First-principles data

Q: What does r²SCAN+D3(BJ) give for the C_N defect (site 1 of 4) in Sn3Ge2SiN8 [R3m, rhombohedral] (substitution level 1/32)?
A: The total spin moment ms of the cell is 1 μ_B and the max. atomic spin moment ms is 0.305 μ_B.

As measured, SrO2 (I4/mmm) has a density of 4.78 g/cm³.
Q: What does HSE06 give for SrO2 [Cmcm]?
A: The lattice parameter a is 5.142 Å, the cell length b is 8.279 Å, the unit-cell parameter c is 4.893 Å, the crystal density is 3.814 g/cm³, the ⟨dNN⟩ is 1.819 Å and the min. internuclear distance is 1.473 Å.

Task: estimate the HSE06 result for the Pb_Si defect (4-fold site) in Pd4MgSr2Si3 [P-4m2, tetragonal] (substitution level 1/12).
Answer: DOS near EF (about ±0.4 eV) 0.410 states/eV per atom

Q: What does r²SCAN+D3(BJ) give for CaGeSeO6 [P312]?
A: The enthalpy of formation is -1.8 eV atom⁻¹.